Crystal & Case & Method & Remark & Result \\
\hline
Ru_4 on NH-terminated TiN(111), NH filling every site of the next N layer & most stable configuration found, no reaction with the surface & RPBE & the same calculation in r2SCAN+rVV10 missed its lab check; rests on an intact structure that is metastable against reacting with the surface; an idealized termination & E$_b$ = [n E$_{adatom}$/slab − E$_{cluster}$/slab − (n − 1) E$_{slab}$]/n 0.67 eV; E_(N−1) + E$_1$ − E$_N$ (adsorbed clusters and isolated adatom) 1.56 eV; formation energy per atom relative to the bulk metal 2.83 eV; per-atom atomization energy of the supported cluster, to free atoms and the bare surface 3.14 eV; binding energy relative to separate adsorbed clusters of 2 and 2 atoms (positive if bound) 2.79 eV \\
a 3-atom Mn cluster on α-cristobalite SiO2(101) with 4.9 single silanols per nm² & lowest form found, unreacted with the surface & r²SCAN+rVV10 & this method missed its lab check; rests on an intact structure that is metastable against reacting with the surface & E$_b$ = [n E$_{adatom}$/slab − E$_{cluster}$/slab − (n − 1) E$_{slab}$]/n 0.57 eV; E_(N−1) + E$_1$ − E$_N$ (adsorbed clusters and isolated adatom) 1.16 eV; per-atom atomization energy of the supported cluster, to free atoms and the bare surface 1.01 eV \\
W_5 cluster on fluorinated α-Al$_2$O$_3$(0001) (15.3 bridging F/nm²) & most stable configuration found, no reaction with the surface & r²SCAN+rVV10 & this method missed its lab check; rests on an intact structure that is metastable against reacting with the surface; the program warned about an electronic state & E$_b$ = [n E$_{adatom}$/slab − E$_{cluster}$/slab − (n − 1) E$_{slab}$]/n 3.83 eV; E_(N−1) + E$_1$ − E$_N$ (adsorbed clusters and isolated adatom) 5.89 eV; formation energy per atom relative to the bulk metal 4.36 eV; per-atom atomization energy of the supported cluster, to free atoms and the bare surface 3.99 eV; binding energy relative to separate adsorbed clusters of 3 and 2 atoms (positive if bound) 7.27 eV \\
a 6-atom Ti cluster on bare θ-TaN(0001), ending in Ta & lowest form found, unreacted with the surface & PBEsol & the same calculation in r2SCAN+rVV10 missed its lab check; a larger cell may hold a lower, longer shape & E$_b$ = [n E$_{adatom}$/slab − E$_{cluster}$/slab − (n − 1) E$_{slab}$]/n 0.17 eV; E_(N−1) + E$_1$ − E$_N$ (adsorbed clusters and isolated adatom) -0.03 eV; formation energy per atom relative to the bulk metal -0.02 eV; per-atom atomization energy of the supported cluster, to free atoms and the bare surface 5.85 eV; binding energy relative to separate adsorbed clusters of 4 and 2 atoms (positive if bound) 0.18 eV; binding energy relative to separate adsorbed clusters of 3 and 3 atoms (positive if bound) -0.25 eV \\
a 4-atom Mn cluster on graphene & lowest form found, unreacted with the surface & PBEsol & the same calculation in r2SCAN+rVV10 missed its lab check & E$_b$ = [n E$_{adatom}$/slab − E$_{cluster}$/slab − (n − 1) E$_{slab}$]/n 1.42 eV; E_(N−1) + E$_1$ − E$_N$ (adsorbed clusters and isolated adatom) 2.02 eV; per-atom atomization energy of the supported cluster, to free atoms and the bare surface 1.90 eV; binding energy relative to separate adsorbed clusters of 2 and 2 atoms (positive if bound) 2.96 eV \\
a 4-atom Au cluster on bare Ge(100), with buckled dimers (p(2×2)) & lowest form found, unreacted with the surface & PBEsol & the same calculation in r2SCAN+rVV10 missed its lab check; may include a change of the surface itself; rests on an intact structure that is metastable against reacting with the surface; the flat form isn't level & E$_b$ = [n E$_{adatom}$/slab − E$_{cluster}$/slab − (n − 1) E$_{slab}$]/n 0.35 eV \\
a 2-atom Cu cluster on bare tetragonal W2N(001), of the β-Mo2N type & lowest form found, unreacted with the surface & PBEsol & the same calculation in r2SCAN+rVV10 missed its lab check; the surface is metastable, as it has a lower form & E$_b$ = [n E$_{adatom}$/slab − E$_{cluster}$/slab − (n − 1) E$_{slab}$]/n -0.33 eV; E_(N−1) + E$_1$ − E$_N$ (adsorbed clusters and isolated adatom) -0.66 eV; formation energy per atom relative to the bulk metal 0.50 eV; per-atom atomization energy of the supported cluster, to free atoms and the bare surface 3.58 eV \\
cluster of 5 Pd atoms on a 1L h-BN sheet & most stable configuration found, no reaction with the surface & r²SCAN+rVV10 & this method missed its lab check; a much lower form may have been missed & E$_b$ = [n E$_{adatom}$/slab − E$_{cluster}$/slab − (n − 1) E$_{slab}$]/n 1.13 eV; E_(N−1) + E$_1$ − E$_N$ (adsorbed clusters and isolated adatom) 1.46 eV; per-atom atomization energy of the supported cluster, to free atoms and the bare surface 2.42 eV; binding energy relative to separate adsorbed clusters of 3 and 2 atoms (positive if bound) 3.27 eV \\
cluster of 6 Rh atoms on the bare AlN(10$\bar{1}$0) surface & most stable configuration found, no reaction with the surface & PBEsol & the same calculation in r2SCAN+rVV10 missed its lab check; a larger cell may hold a lower, longer shape; the flat form isn't level & E$_b$ = [n E$_{adatom}$/slab − E$_{cluster}$/slab − (n − 1) E$_{slab}$]/n 1.04 eV; E_(N−1) + E$_1$ − E$_N$ (adsorbed clusters and isolated adatom) 1.56 eV; formation energy per atom relative to the bulk metal 1.55 eV; per-atom atomization energy of the supported cluster, to free atoms and the bare surface 5.12 eV; binding energy relative to separate adsorbed clusters of 4 and 2 atoms (positive if bound) 1.99 eV; binding energy relative to separate adsorbed clusters of 3 and 3 atoms (positive if bound) 1.80 eV \\
a 2-atom Rh cluster on Si(110), with one H on each top Si atom & lowest form found, including any reaction with the surface & HSE06+D3(BJ)//r²SCAN+rVV10 & the same calculation in r2SCAN+rVV10 missed its lab check; it reacts with the surface, and a lower structure may well be missing & E$_b$ = [n E$_{adatom}$/slab − E$_{cluster}$/slab − (n − 1) E$_{slab}$]/n 0.45 eV; per-atom atomization energy of the supported cluster, to free atoms and the bare surface 4.35 eV \\
cluster of 3 Pt atoms on W(110) & most stable configuration found, no reaction with the surface & r²SCAN+rVV10 & this method missed its lab check & E$_b$ = [n E$_{adatom}$/slab − E$_{cluster}$/slab − (n − 1) E$_{slab}$]/n 0.11 eV; E_(N−1) + E$_1$ − E$_N$ (adsorbed clusters and isolated adatom) 0.25 eV; formation energy per atom relative to the bulk metal -0.88 eV; per-atom atomization energy of the supported cluster, to free atoms and the bare surface 6.99 eV \\
cluster of 2 Co atoms on a single layer of 1T-HfS$_2$ & most stable configuration found, no reaction with the surface & HSE06+D3(BJ)//r²SCAN+rVV10 & the same calculation in r2SCAN+rVV10 missed its lab check; rests on an intact structure that is metastable against reacting with the surface & E$_b$ = [n E$_{adatom}$/slab − E$_{cluster}$/slab − (n − 1) E$_{slab}$]/n -0.22 eV; E_(N−1) + E$_1$ − E$_N$ (adsorbed clusters and isolated adatom) -0.44 eV; per-atom atomization energy of the supported cluster, to free atoms and the bare surface 2.37 eV \\
Ti_3 cluster on 1L-WS$_2$ & most stable configuration found, no reaction with the surface & r²SCAN+rVV10 & this method missed its lab check; rests on an intact structure that is metastable against reacting with the surface & E$_b$ = [n E$_{adatom}$/slab − E$_{cluster}$/slab − (n − 1) E$_{slab}$]/n 1.28 eV; E_(N−1) + E$_1$ − E$_N$ (adsorbed clusters and isolated adatom) 2.71 eV; formation energy per atom relative to the bulk metal 1.73 eV; per-atom atomization energy of the supported cluster, to free atoms and the bare surface 3.14 eV \\
cluster of 6 Ru atoms on Mo(110) & most stable configuration found, no reaction with the surface & PBEsol & the same calculation in r2SCAN+rVV10 missed its lab check & E$_b$ = [n E$_{adatom}$/slab − E$_{cluster}$/slab − (n − 1) E$_{slab}$]/n 0.12 eV; E_(N−1) + E$_1$ − E$_N$ (adsorbed clusters and isolated adatom) 0.07 eV; formation energy per atom relative to the bulk metal 0.45 eV; per-atom atomization energy of the supported cluster, to free atoms and the bare surface 7.32 eV; binding energy relative to separate adsorbed clusters of 4 and 2 atoms (positive if bound) 0.19 eV; binding energy relative to separate adsorbed clusters of 3 and 3 atoms (positive if bound) 0.18 eV \\
cluster of 2 Al atoms on Ta(110) & most stable configuration found, no reaction with the surface & r²SCAN+rVV10 & this method missed its lab check & E$_b$ = [n E$_{adatom}$/slab − E$_{cluster}$/slab − (n − 1) E$_{slab}$]/n 0.17 eV; E_(N−1) + E$_1$ − E$_N$ (adsorbed clusters and isolated adatom) 0.33 eV; formation energy per atom relative to the bulk metal -0.40 eV; per-atom atomization energy of the supported cluster, to free atoms and the bare surface 4.14 eV \\
cluster of 6 aluminum atoms on the ruthenium (0001) surface with a quarter monolayer of oxygen ordered (2×2) in hcp hollow sites & most stable configuration found, no reaction with the surface & PBEsol & the same calculation in r2SCAN+rVV10 missed its lab check; a larger cell may hold a lower, longer shape; rests on an intact structure that is metastable against reacting with the surface & E$_b$ = [n E$_{adatom}$/slab − E$_{cluster}$/slab − (n − 1) E$_{slab}$]/n 0.19 eV; E_(N−1) + E$_1$ − E$_N$ (adsorbed clusters and isolated adatom) 0.26 eV; formation energy per atom relative to the bulk metal -0.49 eV; per-atom atomization energy of the supported cluster, to free atoms and the bare surface 4.30 eV; binding energy relative to separate adsorbed clusters of 4 and 2 atoms (positive if bound) 0.44 eV; binding energy relative to separate adsorbed clusters of 3 and 3 atoms (positive if bound) 0.40 eV \\
cluster of 2 W atoms on the bare GaAs(110) surface & lowest-energy configuration found, surface reaction allowed & r²SCAN+rVV10 & this method missed its lab check; it reacts with the surface, and a lower structure may well be missing & E$_b$ = [n E$_{adatom}$/slab − E$_{cluster}$/slab − (n − 1) E$_{slab}$]/n 1.54 eV; formation energy per atom relative to the bulk metal 2.79 eV; per-atom atomization energy of the supported cluster, to free atoms and the bare surface 5.56 eV \\
cluster of 2 Pd atoms on the bare GaN(10$\bar{1}$0) surface & most stable configuration found, no reaction with the surface & PBEsol & the same calculation in r2SCAN+rVV10 missed its lab check & E$_b$ = [n E$_{adatom}$/slab − E$_{cluster}$/slab − (n − 1) E$_{slab}$]/n 0.21 eV; E_(N−1) + E$_1$ − E$_N$ (adsorbed clusters and isolated adatom) 0.42 eV; formation energy per atom relative to the bulk metal 1.35 eV; per-atom atomization energy of the supported cluster, to free atoms and the bare surface 3.09 eV \\
cluster of 6 Ir atoms on Rh(111) & most stable configuration found, no reaction with the surface & PBEsol & the same calculation in r2SCAN+rVV10 missed its lab check; a larger cell may hold a lower, longer shape & E$_b$ = [n E$_{adatom}$/slab − E$_{cluster}$/slab − (n − 1) E$_{slab}$]/n 1.32 eV; E_(N−1) + E$_1$ − E$_N$ (adsorbed clusters and isolated adatom) 2.10 eV; formation energy per atom relative to the bulk metal 1.20 eV; per-atom atomization energy of the supported cluster, to free atoms and the bare surface 7.18 eV; binding energy relative to separate adsorbed clusters of 4 and 2 atoms (positive if bound) 2.80 eV; binding energy relative to separate adsorbed clusters of 3 and 3 atoms (positive if bound) 2.80 eV \\
cluster of 4 Ta atoms on freestanding single-layer MoS$_2$ with one S vacancy per 16 top-layer S sites & most stable configuration found, no reaction with the surface & PBEsol & the same calculation in r2SCAN+rVV10 missed its lab check; each separated part has a vacancy of its own; rests on an intact structure that is metastable against reacting with the surface; the flat form isn't level & E$_b$ = [n E$_{adatom}$/slab − E$_{cluster}$/slab − (n − 1) E$_{slab}$]/n -0.09 eV; E_(N−1) + E$_1$ − E$_N$ (adsorbed clusters and isolated adatom) 0.52 eV; binding energy relative to separate adsorbed clusters of 2 and 2 atoms (positive if bound) 1.11 eV \\
5-atom copper cluster on the bare (001) face of β-Mo$_2$N & most stable configuration found, no reaction with the surface & r²SCAN+rVV10 & this method missed its lab check; the slab's magnetism may be an artefact & E$_b$ = [n E$_{adatom}$/slab − E$_{cluster}$/slab − (n − 1) E$_{slab}$]/n 0.19 eV; E_(N−1) + E$_1$ − E$_N$ (adsorbed clusters and isolated adatom) 0.48 eV; formation energy per atom relative to the bulk metal 0.41 eV; per-atom atomization energy of the supported cluster, to free atoms and the bare surface 3.73 eV; binding energy relative to separate adsorbed clusters of 3 and 2 atoms (positive if bound) 1.18 eV \\
a 3-atom Ag cluster on Ti(0001) & lowest form found, unreacted with the surface & RPBE & the same calculation in r2SCAN+rVV10 missed its lab check; the slab's magnetism may be an artefact & E$_b$ = [n E$_{adatom}$/slab − E$_{cluster}$/slab − (n − 1) E$_{slab}$]/n 0.06 eV; E_(N−1) + E$_1$ − E$_N$ (adsorbed clusters and isolated adatom) 0.07 eV; formation energy per atom relative to the bulk metal -0.44 eV; per-atom atomization energy of the supported cluster, to free atoms and the bare surface 2.46 eV \\
a 4-atom Bi cluster on monolayer WSe2 & lowest form found, unreacted with the surface & rev-vdW-DF2 & the same calculation in r2SCAN+rVV10 missed its lab check & E$_b$ = [n E$_{adatom}$/slab − E$_{cluster}$/slab − (n − 1) E$_{slab}$]/n 2.06 eV; E_(N−1) + E$_1$ − E$_N$ (adsorbed clusters and isolated adatom) 3.36 eV; per-atom atomization energy of the supported cluster, to free atoms and the bare surface 2.40 eV; binding energy relative to separate adsorbed clusters of 2 and 2 atoms (positive if bound) 2.92 eV \\
cluster of 4 Bi atoms on Cu(111) & most stable configuration found, no reaction with the surface & r²SCAN+rVV10 & this method missed its lab check; a larger cell may hold a lower, longer shape & E$_b$ = [n E$_{adatom}$/slab − E$_{cluster}$/slab − (n − 1) E$_{slab}$]/n 0.29 eV; E_(N−1) + E$_1$ − E$_N$ (adsorbed clusters and isolated adatom) 0.39 eV; per-atom atomization energy of the supported cluster, to free atoms and the bare surface 3.28 eV; binding energy relative to separate adsorbed clusters of 2 and 2 atoms (positive if bound) 0.56 eV \\
a 5-atom Mo cluster on bare RuO2(110) & lowest form found, unreacted with the surface & r²SCAN+rVV10 & this method missed its lab check; a larger cell may hold a lower, longer shape; rests on an intact structure that is metastable against reacting with the surface; the slab's magnetism may be an artefact & E$_b$ = [n E$_{adatom}$/slab − E$_{cluster}$/slab − (n − 1) E$_{slab}$]/n 1.01 eV; E_(N−1) + E$_1$ − E$_N$ (adsorbed clusters and isolated adatom) 1.71 eV; formation energy per atom relative to the bulk metal 0.69 eV; per-atom atomization energy of the supported cluster, to free atoms and the bare surface 5.30 eV \\
a 3-atom Al cluster on bare NiSi(010), in the setting Pnma, whose b is the shortest axis & lowest form found, including any reaction with the surface & RPBE & the same calculation in r2SCAN+rVV10 missed its lab check; may include a change of the surface itself; it reacts with the surface, and a lower structure may well be missing; the thin slab distorts; the surface is metastable, as it has a lower form & E$_b$ = [n E$_{adatom}$/slab − E$_{cluster}$/slab − (n − 1) E$_{slab}$]/n -0.11 eV; formation energy per atom relative to the bulk metal -0.53 eV; per-atom atomization energy of the supported cluster, to free atoms and the bare surface 3.69 eV \\
cluster of 5 Ta atoms on Al(111) & most stable configuration found, no reaction with the surface & PBEsol & the same calculation in r2SCAN+rVV10 missed its lab check; a larger cell may hold a lower, longer shape; rests on an intact structure that is metastable against reacting with the surface & E$_b$ = [n E$_{adatom}$/slab − E$_{cluster}$/slab − (n − 1) E$_{slab}$]/n 1.94 eV; E_(N−1) + E$_1$ − E$_N$ (adsorbed clusters and isolated adatom) 2.31 eV; formation energy per atom relative to the bulk metal 1.90 eV; per-atom atomization energy of the supported cluster, to free atoms and the bare surface 7.03 eV \\